First-principles data

MnNiSi4 [P4/mmm] was studied in HSE06 hybrid DFT, where its lowest zone-center optical phonon frequency (negative if imaginary) equals 104.2 1/cm.

Ga4N3P [P3m1] was studied in r2SCAN meta-GGA, where its lowest zone-center optical phonon frequency (negative if imaginary) equals 76.00 1/cm.

Within HSE06 hybrid DFT, BaGaPdZn2 [Imm2] (at 2 GPa) is found to have a lowest zone-center optical phonon frequency (negative if imaginary) of 30.69 1/cm.

Within GGA-PBEsol, Cd5MgTe6 [C222] (+3% shear strain between [010] and [001]) is found to have a lowest zone-center optical phonon frequency (negative if imaginary) of 33.79 1/cm.

AsNa3Sb2Sr3 [P-62m] (at 3 GPa) was studied in HSE06 hybrid DFT, where its lowest zone-center optical phonon frequency (negative if imaginary) equals 92.68 1/cm.

ordered GeS0.25Se0.5Te0.25 [C2/m] was studied in PET-OMAD-S (machine-learned potential), where its lowest zone-center optical phonon frequency (negative if imaginary) equals -94.39 1/cm.

HgIn4As4S [R3m] was studied in GGA-PBEsol, where its lowest zone-center optical phonon frequency (negative if imaginary) equals 22.48 1/cm.

BiSbSc2Zr2 [I4mm] was studied in PET-OMat-S (machine-learned potential), where its lowest zone-center optical phonon frequency (negative if imaginary) equals 71.60 1/cm.